Simulation summary

Calculations on Mo substituting for Si at the coincidence interface of tetragonal MoSi2(110) with Ta-terminated WC-type TaN(0001) (one antisite atom per 0.71 nm², matched at 4:9 surface cells, rotated by 0.1°, TaN strained by 2.8% and 2.5%) with RPBE (remark: the same calculation in r2SCAN missed its lab check; an idealized interface, with no sites tried inside the TaN; the conductor would break within itself first) yield a Rice–Wang ΔW$_{sep}$ per antisite atom, antisite on the TaN fracture surface (negative = embrittling) of 1.19 eV.

Calculations on substitutional Co on the Si site at the Si-terminated CoSi$_2$(111)/N-terminated WC-type TaN(0001) coincidence interface (one antisite atom per 0.86 nm², 7:12 coincidence of surface cells, 10.9° rotation, TaN strained by -2.2% and -2.2%) with r2SCAN (remark: this method missed its lab check; an idealized interface, with no sites tried inside the TaN; a lower structure may exist; the clean interface may be only metastable; the conductor would break within itself first; the fracture surfaces are metastable) yield a Rice–Wang ΔW$_{sep}$ per antisite atom, antisite on the CoSi$_2$ fracture surface (negative = embrittling) of -0.49 eV and a change in work of separation normalized by interface area, antisite atom on the CoSi$_2$ fracture surface of -0.09 J/m2.

Calculations on Mo substituting for Si at the coincidence interface of tetragonal MoSi2(110) with TiN(001) (one antisite atom per 1.06 nm², 6:12 coincidence of surface cells, 1.7° rotation, TiN strained by 2.7% and -3.8%) with r2SCAN (remark: this method missed its lab check; an idealized interface, with no sites tried inside the TiN) yield a Rice–Wang ΔW$_{sep}$ per antisite atom, antisite on the MoSi$_2$ fracture surface (negative = embrittling) of 1.15 eV and a change in work of separation normalized by interface area, antisite atom on the MoSi$_2$ fracture surface of 0.17 J/m2.

Calculations on Mo on the Si site at the (103)[010] symmetric tilt grain boundary in C11b MoSi$_2$ (1 antisite/0.99 nm²) with r2SCAN (remark: not checked against measurements) yield a Rice-Wang strengthening energy per antisite atom (positive = strengthening, negative = embrittling), antisite atom at its most stable site on either fracture surface of -0.90 eV, a ΔW$_{sep}$ per area (antisite at its most stable site on either fracture surface) of -0.15 J/m2 and a free-surface segregation energy of an antisite atom in MoSi$_2$, segregated to its energetically preferred site on either fracture surface (negative if bound) of -2.55 eV.

Calculations on Ni substituting for Si at the coincidence interface of Pnma NiSi(010) with two sheets of graphene (one antisite atom per 1.13 nm², matched at 4:21 surface cells, rotated by 12.6°, graphene strained by 2.4% and 1%) with r2SCAN+rVV10 (remark: the same calculation in r2SCAN missed its lab check; an idealized interface, with no sites tried inside the graphene) yield a Rice–Wang ΔW$_{sep}$ per antisite atom, antisite on the NiSi fracture surface (negative = embrittling) of 0.03 eV and a change in work of separation normalized by interface area, antisite atom on the NiSi fracture surface of 0.00 J/m2.

Calculations on Si substituting for Co at the coincidence interface of Si-terminated CoSi2(111) with N-terminated wurtzite AlN(000-1) (one antisite atom per 1.10 nm², 9:13 coincidence of surface cells, 13.9° rotation, AlN strained by 0.7% and 0.7%) with RPBE (remark: the same calculation in r2SCAN missed its lab check; an idealized interface, with no sites tried inside the AlN; the conductor would break within itself first; includes a transfer of charge that parted faces wouldn't have) yield a Rice–Wang ΔW$_{sep}$ per antisite atom, antisite on the AlN fracture surface (negative = embrittling) of -3.01 eV.

Calculations on Al_Sc at the Σ5 (310)[001] STGB in L1₂ Al$_3$Sc (1 antisite/1.06 nm²) with r2SCAN (remark: not checked against measurements) yield a Rice-Wang strengthening energy per antisite atom (positive = strengthening, negative = embrittling), antisite atom at its most stable site on either fracture surface of -0.54 eV, a ΔW$_{sep}$ per area (antisite at its most stable site on either fracture surface) of -0.08 J/m2 and a free-surface segregation energy of an antisite atom in Al$_3$Sc, segregated to its energetically preferred site on either fracture surface (negative if bound) of -1.47 eV.

Calculations on tungsten substituting for silicon at the (211) twin boundary in C11b WSi$_2$ (1 antisite/0.85 nm²) with RPBE (remark: not checked against measurements) yield a Rice-Wang strengthening energy per antisite atom (positive = strengthening, negative = embrittling), antisite atom at its most stable site on either fracture surface of 0.31 eV.